Computed values

1. hydroxylated α-cristobalite SiO2(101) (single silanols, 4.9 OH/nm²), band of the Hf-O stretch of OH bonded to Hf (mixed with the Ti-O stretch of O bonded to C, Hf and Ti; Hf-O stretch of O bonded to Hf and Ti; 2 modes per cell) at the reacting site after the step Hf-O-H* + Ti(OMe)4 → Hf-O-Ti(OMe)3* + MeOH (earlier: HfCl4 binds at O-H and loses Cl as HCl, then H2O replaces the grafted group's Cl with OH, releasing HCl (three times)), 1.6 nm² per periodic cell: r2SCAN+rVV10 (remark: the product may have lower forms; less sure, as it couples to atoms that were held) relative contribution of the named vibration to the band 36 %
2. monoclinic hafnium oxide, Lu-W pair (Lu_Hf–W_Hf), charge state +1: DFT (r2SCAN) (remark: such values missed their lab check) initial-state O 1s ΔBE referenced to the defect-free host (1 atom, distance to defect center 3.1 Å, algebraic minimum over 2 nonequivalent sites at that distance) 0.08 eV, O 1s BE(defective) − BE(pristine), initial state only, single atom, higher-valued of 2 kinds of site at 3.1 Å from the defect centre 0.69 eV, initial-state ΔBE(O 1s) vs. defect-free crystal (single atom at r = 3.3 Å from defect center) 0.88 eV, initial-state ΔBE(O 1s) vs. defect-free crystal (single atom at r = 3.4 Å from defect center) -0.05 eV, initial-state ΔBE(O 1s) vs. defect-free crystal (single atom at r = 3.7 Å from defect center) 0.70 eV, initial-state ΔBE(O 1s) vs. defect-free crystal (single atom at r = 3.9 Å from defect center) -0.07 eV